Calculated properties

Cu2CrS4, point defect Au(Cu) in a sheet, 1 in 8
functional: DFT-r2SCAN
ionization energy: 5.48 eV

Ba2MgS2I2 (I4/mmm), (100) surface, 12.4 Å film
functional: vdW-DF3-opt1
ionization energy: 4.60 eV